Crystal & Symmetry & System & Method & Remark & Result \\
\hline
VSn$_{2}$S$_{6}$ & C2/m & atomically thin sheet, 1 monolayer & LDA & - & average DOS within approximately ±0.2 eV of the Fermi level 0.432 states/eV per atom; degree of spin polarisation around E$_{F}$ 86.10 %; maximum spin magnetic moment on a single atom 1.140 Bohr magnetons \\
HfTaC$_{2}$ & R$\bar{3}$m & (11$\bar{2}$0) surface, 7.9 Å slab & PBE & doubtful & average DOS within approximately ±0.2 eV of the Fermi level 0.269 states/eV per atom \\
Au & Im$\bar{3}$m & (1 1 1) surface, 3.7 Å slab & PBE+D3 & - & average DOS within approximately ±0.2 eV of the Fermi level 0.399 states/eV per atom \\
CrMnTe$_{2}$ & R3m & - & LDA & - & average DOS within approximately ±0.2 eV of the Fermi level 0.874 states/eV per atom; mean Fermi velocity ⟨v$_{F}$⟩ 2.380 10⁵ m/s; degree of spin polarisation around E$_{F}$ 20.22 %; maximum spin magnetic moment on a single atom 4.151 Bohr magnetons \\
TiSi & - & (100)-oriented slab, t ≈ 7 Å, outermost Ti atoms replaced with Hf & WC & - & average DOS within approximately ±0.2 eV of the Fermi level 0.513 states/eV per atom \\
In & - & (111)-oriented slab, t ≈ 10 Å, outermost In atoms replaced with Mg & r2SCAN & doubtful & average DOS within approximately ±0.2 eV of the Fermi level 0.313 states/eV per atom \\
B11 ZrAg & P4/nmm & - & r2SCAN & - & average DOS within approximately ±0.2 eV of the Fermi level 0.526 states/eV per atom; mean Fermi velocity ⟨v$_{F}$⟩ 4.994 10⁵ m/s \\
VSnSe4 & P2/m & - & PBE+D3(BJ) & - & average DOS within approximately ±0.2 eV of the Fermi level 0.557 states/eV per atom; degree of spin polarisation around E$_{F}$ 46.52 %; maximum spin magnetic moment on a single atom 0.909 Bohr magnetons \\
LaRhGe$_{3}$ & I4mm & (1 0 0) surface, 4.5 Å slab & r2SCAN & - & average DOS within approximately ±0.2 eV of the Fermi level 0.715 states/eV per atom \\
NbAlMo & P3m1 & - & PBEsol & - & average DOS within approximately ±0.2 eV of the Fermi level 0.548 states/eV per atom; mean Fermi velocity ⟨v$_{F}$⟩ 4.081 10⁵ m/s \\
ZrSeTe & P3m1 & - & LDA & - & average DOS within approximately ±0.2 eV of the Fermi level 0.268 states/eV per atom; mean Fermi velocity ⟨v$_{F}$⟩ 4.249 10⁵ m/s \\
MgZn & Pmmn & (1 0 0) surface, 6.2 Å slab & PBE & doubtful & average DOS within approximately ±0.2 eV of the Fermi level 0.348 states/eV per atom \\